Relaxed structures from a DFT study of EtSH adsorbed on amorphous Si3N4 with 4.3 F and 4.3 NH per nm²

They can include metastable forms and reference structures, such as a clean host or a free molecule. Learned potentials proposed many of the starting structures, and made any amorphous part.

A slab (C2F5H24N41SSi31), relaxed in r2SCAN+rVV10 with the first 39 atoms held:
104
Lattice="10.7284 0 0 0.5929 10.8538 0 0 0 30" pbc="T T F"
H 2.188 4.547 5
H 5.754 2.33 5.18
H 10.494 4.261 5.169
H 3.997 7.335 5.398
H 6.981 8.052 5.417
H 3.483 2.948 5.589
H 6.258 10.457 5.727
H 5.228 4.859 5.786
Si 1.007 4.577 5.898
H 1.956 8.568 6.009
H 10.335 1.802 6.179
N 3.734 6.919 6.282
Si 5.192 1.868 6.478
N 3.711 2.662 6.536
N 8.811 6.255 6.483
H 2.967 10.382 6.474
N 5.474 0.144 6.553
H 8.732 0.884 6.606
H 11.187 8.916 6.608
N 0.959 6.191 6.706
Si 7.428 7.49 6.714
N 8.138 0.096 6.828
Si 4.791 5.75 6.882
Si 2.231 7.385 6.867
N 10.335 8.554 7.019
N 1.193 3.546 7.276
Si 10.277 6.88 7.401
N 3.258 10.443 7.433
Si 10.619 2.415 7.501
N 6.178 6.616 7.522
Si 6.697 0.455 7.707
N 6.376 2.136 7.84
Si 2.889 3.427 7.774
Si 9.291 9.658 7.783
Si 8.696 4.95 7.914
N 7.897 8.588 7.904
N 9.094 3.269 7.985
N 3.942 4.813 8.137
N 2.371 7.853 8.543
Si 2.27 0.8 8.617
N 0.546 1.141 8.561
Si 3.482 9.263 8.638
Si 7.494 3.034 8.817
N 9.792 5.962 8.791
N 7.269 4.74 8.883
N 3.089 2.27 9.003
N 4.981 8.648 9.034
Si 6.64 8.918 9.038
Si 6.417 6.199 9.211
N 7.106 10.533 9.345
N 9.647 10.518 9.31
Si 3.926 5.088 9.829
N 3.425 10.567 9.811
Si 10.529 0.256 9.891
Si 1.958 7.07 10.11
N 7.05 7.58 10.076
N 4.999 6.297 10.22
N 2.298 5.338 10.29
N 7.784 2.451 10.421
Si 10.014 5.754 10.458
Si 8.43 10.331 10.512
Si 3.66 2.462 10.633
Si 4.691 7.942 10.639
N 0.964 9.679 10.617
N 4.652 3.805 10.656
N 11.098 7.054 10.743
N 10.488 4.106 10.815
N 4.745 1.27 11.227
Si 9.419 2.742 11.23
N 3.026 7.994 11.15
N 10.478 1.358 11.256
Si 1.418 4.237 11.333
Si 4.373 10.707 11.268
Si 10.638 8.569 11.434
N 8.959 8.862 11.362
Si 6.463 1.752 11.488
N 8.708 6.028 11.537
Si 7.923 7.518 11.508
N 2.203 2.71 11.565
H 4.887 4.139 11.597
N 5.268 9.271 11.626
N 7.379 0.385 11.884
Si 2.13 9.363 11.861
Si 1.269 1.398 12.208
H 8.618 5.403 12.326
N 2.927 10.844 12.316
H 5.482 9.108 12.603
F 6.326 2.754 12.716
F 8.982 3.05 12.731
F 1.342 4.92 12.783
H 7.979 10.754 12.768
F 7.07 7.598 12.854
N 0.855 8.791 12.877
H 3.232 5.678 13.64
H 0.952 8.108 13.615
F 0.8 1.783 13.67
S 4.573 5.61 13.674
H 4.064 2.646 13.926
C 3.807 3.181 14.841
H 2.755 3.465 14.781
H 5.75 4.113 15.042
C 4.696 4.394 15.032
H 3.924 2.495 15.683
H 4.478 4.906 15.97

A slab (C2F5H24N41SSi31), relaxed in r2SCAN+rVV10 with the first 39 atoms held:
104
Lattice="10.7284 0 0 0.5929 10.8538 0 0 0 30" pbc="T T F"
H 2.188 4.547 5
H 5.754 2.33 5.18
H 10.494 4.261 5.169
H 3.997 7.335 5.398
H 6.981 8.052 5.417
H 3.483 2.948 5.589
H 6.258 10.457 5.727
H 5.228 4.859 5.786
Si 1.007 4.577 5.898
H 1.956 8.568 6.009
H 10.335 1.802 6.179
N 3.734 6.919 6.282
Si 5.192 1.868 6.478
N 3.711 2.662 6.536
N 8.811 6.255 6.483
H 2.967 10.382 6.474
N 5.474 0.144 6.553
H 8.732 0.884 6.606
H 11.187 8.916 6.608
N 0.959 6.191 6.706
Si 7.428 7.49 6.714
N 8.138 0.096 6.828
Si 4.791 5.75 6.882
Si 2.231 7.385 6.867
N 10.335 8.554 7.019
N 1.193 3.546 7.276
Si 10.277 6.88 7.401
N 3.258 10.443 7.433
Si 10.619 2.415 7.501
N 6.178 6.616 7.522
Si 6.697 0.455 7.707
N 6.376 2.136 7.84
Si 2.889 3.427 7.774
Si 9.291 9.658 7.783
Si 8.696 4.95 7.914
N 7.897 8.588 7.904
N 9.094 3.269 7.985
N 3.942 4.813 8.137
N 2.371 7.853 8.543
Si 2.266 0.8 8.617
N 0.543 1.138 8.561
Si 3.481 9.265 8.639
Si 7.495 3.032 8.816
N 9.794 5.96 8.791
N 7.269 4.739 8.883
N 3.085 2.271 9.003
N 4.981 8.647 9.035
Si 6.642 8.916 9.039
Si 6.42 6.199 9.212
N 7.107 10.531 9.348
N 9.648 10.511 9.315
Si 3.924 5.098 9.826
N 3.423 10.569 9.809
Si 10.53 0.251 9.897
Si 1.951 7.075 10.11
N 7.061 7.576 10.068
N 5.006 6.297 10.237
N 2.297 5.342 10.287
N 7.786 2.445 10.418
Si 10.014 5.753 10.459
Si 8.43 10.329 10.518
Si 3.658 2.456 10.633
N 4.646 3.805 10.639
Si 4.683 7.95 10.639
N 0.961 9.677 10.63
N 11.092 7.056 10.745
N 10.491 4.107 10.82
N 3.021 7.995 11.148
N 4.747 1.267 11.22
Si 9.422 2.741 11.232
N 10.483 1.359 11.257
Si 1.421 4.239 11.337
Si 4.373 10.703 11.268
Si 10.634 8.568 11.449
N 8.951 8.86 11.379
Si 6.465 1.745 11.485
H 5.002 4.092 11.544
N 8.703 6.02 11.533
Si 7.917 7.511 11.51
N 2.209 2.712 11.571
N 5.269 9.267 11.635
N 7.388 0.39 11.893
Si 2.127 9.359 11.879
Si 1.273 1.398 12.213
H 8.647 5.411 12.339
N 2.929 10.844 12.317
H 5.326 9.066 12.633
F 6.306 2.781 12.687
F 8.977 3.049 12.729
F 1.372 4.933 12.778
F 7.043 7.55 12.846
H 7.941 10.734 12.762
H 3.725 5.772 12.856
N 0.852 8.786 12.888
H 5.357 5.821 13.531
H 0.964 8.119 13.639
F 0.803 1.787 13.671
C 4.296 5.819 13.785
H 4.176 3.717 14.222
S 3.854 7.463 14.439
C 3.932 4.669 14.703
H 2.867 4.674 14.931
H 4.62 7.421 15.543
H 4.492 4.723 15.639

A slab (C2F5H24N41SSi31), relaxed in r2SCAN+rVV10 with the first 39 atoms held:
104
Lattice="10.7284 0 0 0.5929 10.8538 0 0 0 30" pbc="T T F"
H 2.188 4.547 5
H 5.754 2.33 5.18
H 10.494 4.261 5.169
H 3.997 7.335 5.398
H 6.981 8.052 5.417
H 3.483 2.948 5.589
H 6.258 10.457 5.727
H 5.228 4.859 5.786
Si 1.007 4.577 5.898
H 1.956 8.568 6.009
H 10.335 1.802 6.179
N 3.734 6.919 6.282
Si 5.192 1.868 6.478
N 3.711 2.662 6.536
N 8.811 6.255 6.483
H 2.967 10.382 6.474
N 5.474 0.144 6.553
H 8.732 0.884 6.606
H 11.187 8.916 6.608
N 0.959 6.191 6.706
Si 7.428 7.49 6.714
N 8.138 0.096 6.828
Si 4.791 5.75 6.882
Si 2.231 7.385 6.867
N 10.335 8.554 7.019
N 1.193 3.546 7.276
Si 10.277 6.88 7.401
N 3.258 10.443 7.433
Si 10.619 2.415 7.501
N 6.178 6.616 7.522
Si 6.697 0.455 7.707
N 6.376 2.136 7.84
Si 2.889 3.427 7.774
Si 9.291 9.658 7.783
Si 8.696 4.95 7.914
N 7.897 8.588 7.904
N 9.094 3.269 7.985
N 3.942 4.813 8.137
N 2.371 7.853 8.543
Si 2.267 0.799 8.618
N 0.543 1.139 8.563
Si 3.482 9.263 8.638
Si 7.496 3.032 8.816
N 9.794 5.959 8.791
N 7.269 4.739 8.883
N 3.086 2.27 9.003
N 4.979 8.64 9.03
Si 6.638 8.918 9.036
Si 6.418 6.198 9.21
N 7.104 10.531 9.342
N 9.643 10.513 9.315
Si 3.924 5.096 9.827
N 3.424 10.565 9.811
Si 10.524 0.256 9.894
Si 1.958 7.072 10.11
N 7.053 7.579 10.068
N 5.007 6.293 10.239
N 2.297 5.341 10.282
N 7.79 2.45 10.42
Si 10.019 5.751 10.458
Si 8.423 10.331 10.519
Si 3.659 2.457 10.632
N 4.646 3.804 10.64
Si 4.691 7.945 10.64
N 0.957 9.681 10.625
N 11.098 7.054 10.742
N 10.497 4.108 10.827
N 3.026 7.998 11.148
N 4.746 1.269 11.222
Si 9.423 2.744 11.229
N 10.481 1.358 11.26
Si 1.429 4.244 11.344
Si 4.373 10.708 11.27
Si 10.633 8.565 11.436
N 8.952 8.854 11.369
Si 6.467 1.742 11.486
H 4.994 4.09 11.549
N 8.71 6.022 11.534
Si 7.918 7.507 11.503
N 2.209 2.711 11.567
N 5.271 9.275 11.619
N 7.375 0.38 11.89
Si 2.126 9.362 11.863
Si 1.275 1.401 12.209
H 8.622 5.396 12.323
N 2.924 10.843 12.316
H 5.569 9.146 12.578
F 6.312 2.78 12.685
F 8.982 3.047 12.731
F 1.396 4.936 12.783
F 7.026 7.541 12.829
H 7.909 10.729 12.779
N 0.854 8.779 12.883
H 0.974 8.064 13.588
F 0.804 1.79 13.671
H 9.321 0.446 13.884
H 8.946 8.925 14.399
C 9.005 0.318 14.919
H 7.643 2.001 14.922
S 8.253 9.929 14.962
C 8.489 1.621 15.498
H 9.279 2.371 15.459
H 10.441 10.785 15.49
H 8.175 1.496 16.535

A slab (C2F5H24N41SSi31), relaxed in r2SCAN+rVV10 with the first 39 atoms held:
104
Lattice="10.7284 0 0 0.5929 10.8538 0 0 0 30" pbc="T T F"
H 2.188 4.547 5
H 5.754 2.33 5.18
H 10.494 4.261 5.169
H 3.997 7.335 5.398
H 6.981 8.052 5.417
H 3.483 2.948 5.589
H 6.258 10.457 5.727
H 5.228 4.859 5.786
Si 1.007 4.577 5.898
H 1.956 8.568 6.009
H 10.335 1.802 6.179
N 3.734 6.919 6.282
Si 5.192 1.868 6.478
N 3.711 2.662 6.536
N 8.811 6.255 6.483
H 2.967 10.382 6.474
N 5.474 0.144 6.553
H 8.732 0.884 6.606
H 11.187 8.916 6.608
N 0.959 6.191 6.706
Si 7.428 7.49 6.714
N 8.138 0.096 6.828
Si 4.791 5.75 6.882
Si 2.231 7.385 6.867
N 10.335 8.554 7.019
N 1.193 3.546 7.276
Si 10.277 6.88 7.401
N 3.258 10.443 7.433
Si 10.619 2.415 7.501
N 6.178 6.616 7.522
Si 6.697 0.455 7.707
N 6.376 2.136 7.84
Si 2.889 3.427 7.774
Si 9.291 9.658 7.783
Si 8.696 4.95 7.914
N 7.897 8.588 7.904
N 9.094 3.269 7.985
N 3.942 4.813 8.137
N 2.371 7.853 8.543
Si 2.266 0.801 8.616
N 0.542 1.137 8.564
Si 3.48 9.266 8.639
Si 7.495 3.033 8.815
N 9.794 5.959 8.791
N 7.269 4.739 8.884
N 3.084 2.272 9.004
N 4.98 8.645 9.029
Si 6.64 8.917 9.038
Si 6.419 6.199 9.21
N 7.11 10.532 9.346
N 9.656 10.5 9.319
Si 3.922 5.099 9.826
N 3.423 10.571 9.808
Si 10.537 0.245 9.904
Si 1.951 7.079 10.111
N 7.06 7.576 10.066
N 5.006 6.296 10.236
N 2.295 5.345 10.286
N 7.786 2.447 10.418
Si 10.015 5.755 10.46
Si 8.43 10.327 10.517
Si 3.657 2.458 10.633
N 4.645 3.806 10.64
Si 4.682 7.949 10.634
N 11.092 7.059 10.744
N 0.972 9.68 10.657
N 10.493 4.111 10.827
N 3.023 7.993 11.148
N 4.745 1.269 11.221
Si 9.423 2.742 11.231
N 10.482 1.361 11.257
Si 1.425 4.244 11.34
Si 4.367 10.707 11.266
Si 10.63 8.57 11.446
N 8.946 8.859 11.38
Si 6.463 1.747 11.484
H 4.991 4.094 11.549
N 8.705 6.024 11.537
Si 7.913 7.51 11.507
N 2.209 2.714 11.572
N 5.278 9.277 11.609
N 7.384 0.389 11.89
Si 2.136 9.339 11.924
Si 1.272 1.398 12.21
H 8.625 5.399 12.328
N 2.928 10.847 12.321
H 5.456 9.118 12.595
F 6.306 2.779 12.689
F 8.976 3.049 12.729
F 1.385 4.934 12.785
F 7.024 7.551 12.836
H 7.961 10.746 12.768
H 4.072 5.961 12.915
N 0.827 8.776 12.902
H 0.921 8.086 13.632
F 0.802 1.783 13.672
C 4.247 5.715 13.965
H 4.006 4.661 14.11
H 5.305 5.866 14.185
H 2.314 6.402 14.615
S 3.775 8.329 14.579
C 3.363 6.569 14.857
H 2.891 8.881 15.427
H 3.527 6.339 15.909
